First-principles data

Q: What does DFT (r2SCAN) give for VMnB (space group Pnma)?
A: The density ρ is 6.63 g/cc, the E_hull (compound itself excluded from the hull) is 130 meV atom⁻¹, the cohesive energy is 5.18 eV atom⁻¹ and the N(EF) is 0.71 per eV per atom.